{"compound": "Ag3 Al1", "space_group": "R-3m, rhombohedral", "system": "(11-20) surface, 7.2 Å film", "method": "r²SCAN+rVV10", "remark": "doubtful: it includes the strain energy of another functional's geometry", "surface energy γ [J m-2]": 1.2}
{"compound": "Ca2MgNi2", "space_group": "Immm", "system": "(100) surface, 12.4 Å film", "method": "OFR2", "remark": "doubtful: it includes the strain energy of another functional's geometry", "surface energy γ [J m-2]": 1.0}
{"compound": "As3 Ba1", "space_group": "P2_1/c, monoclinic", "system": "(010) surface, 11.7 Å film", "method": "PBEsol", "surface energy γ [J m-2]": 0.5}
{"compound": "Au6 Cu5 Ni1", "space_group": "Immm, orthorhombic", "system": "(001) surface, 17.9 Å film", "method": "HSE06", "remark": "doubtful: it includes the strain energy of another functional's geometry", "surface energy γ [J m-2]": 1.1}
{"compound": "WAg", "space_group": "Cmme", "system": "(100) surface, 4.7 Å film", "method": "HSE06", "remark": "doubtful: it includes the strain energy of another functional's geometry", "surface energy γ [J m-2]": 1.7}
{"compound": "CaPtAs", "space_group": "Pmc21", "system": "(110) surface, 11.7 Å film", "method": "r²SCAN+rVV10+SOC", "remark": "doubtful: it includes the strain energy of another functional's geometry", "surface energy γ [J m-2]": 1.4}
{"compound": "Mn4 Nb1 W1", "space_group": "P-3m1, trigonal", "system": "(10-10) surface, 8.1 Å film", "method": "PBEsol", "surface energy γ [J m-2]": 3.4}
{"compound": "MgZnO2", "space_group": "Pmma", "system": "(100) surface, 14.8 Å film", "method": "LDA", "remark": "doubtful: it includes the strain energy of another functional's geometry", "surface energy γ [J m-2]": 1.1}